At the hybrid DFT (HSE06) level, a regular Si-Si bond with added OH near the interface of Si4O5N2 on Si(001) (1.0 Å into the Si from interface 1) (remark: one site in one model; shallow levels aren't counted; a lower structure may be missing; the defect moves or rebonds away from this site) shows a charge state of lowest formation energy with EF at the silicon valence band edge of 1 e and an equilibrium charge state at EF = EC in Si of -1 e.
At the TASK level, a near-interfacial V_Si center in a Si2N2O-on-Si(001) stack (0.9 Å into the Si from interface 2, at a site bonded to 1 N + 1 O + 2 Si) (remark: one site in one model; shallow levels aren't counted; the carrier is trapped on other atoms nearby; a broken-symmetry spin state) shows a charge state of lowest formation energy with EF at the silicon valence band edge of 0.00 e and an equilibrium charge state at EF = EC in Si of -1 e.
According to HISS, In-for-Si substitution near the HfO2/Si(001) interface (top interface HfO2/Si(001), no. 1, 3.0 Å on the Si side) (remark: one site in one model; shallow levels aren't counted) has a charge state of lowest formation energy with EF at the silicon valence band edge of 1 e and an equilibrium charge state at EF = EC in Si of -1 e.
According to TASK, oxygen vacancy near the HfSiO4/Si(001) interface (2.9 Å into amorphous HfSiO4 from interface 2, the lower (001) face of Si against HfSiO4, site bonded to 3 Hf) (remark: one site in one model; shallow levels aren't counted; includes a wider rearrangement of the stack; a lower structure may be missing) has a charge state of lowest formation energy with EF at the silicon valence band edge of 2 e and an equilibrium charge state at EF = EC in Si of 0.00 e.
At the hybrid DFT (HSE06) level, interstitial H near the interface of nitrided SiO2 on Si(110) (5.1 Å from interface 2 in a-SiO2, bonded to 1 O for q = +1 and to 1 Si for q = -1) (remark: one site in one model; shallow levels aren't counted; its depth differs with its charge) shows a charge state of lowest formation energy with EF at the silicon valence band edge of 1 e and an equilibrium charge state at EF = EC in Si of -1 e.